DFT results

Cu5Al3 (C2/m), Mn substituting for Cu (next to 2 Al and 10 Cu), 1 in 15 by DFT (PBEsol) → D(E) averaged from about 0.4 eV below to about 0.4 eV above E_F 0.344 states/eV per atom, spin polarisation near the Fermi level -9.89 %, total spin moment per cell 3.669 μ_B, maximum local spin moment 3.319 μ_B
FeS, Li_Fe defect in a sheet, 12.5% Li by DFT-LDA → D(E) averaged from about 0.4 eV below to about 0.4 eV above E_F 0.577 states/eV per atom
trigonal MoCrS2Se2 (P3m1, #156), P_S defect (next to 3 Mo), 25% P by PBE+D2 (remark: doubtful) → total spin moment per cell 0.309 μ_B, maximum local spin moment 0.105 μ_B
zinc-blende SiGe (F-43m), (110) surface, 15.7 Å film, hydrogen-capped by DFT (PBE) → valence band maximum below the vacuum level 4.44 eV
rutile-type NiF2, neutral F_i defect, 24-atom cell by r²SCAN+rVV10 → calculated occupied-unoccupied gap 0.215 eV
hexagonal ordered In0.5Ga0.5Te (P-6m2, #187) by r²SCAN+D3(BJ) → formation energy -0.42 eV per atom
tetragonal Sc2GaBAl4N8 (I-4m2, #119) by PET-OMat-S (machine-learned potential) → Hill shear modulus 71.14 GPa, E_VRH 188.5 GPa, highest zone-center phonon frequency of the computed cell 732.3 cm-1
monoclinic RbSO2F (P21/m, #11), (001) facet, 20.4 Å film by r²SCAN+rVV10 (remark: doubtful: it includes the strain energy of another functional's geometry) → E_surf 0.18 J/m²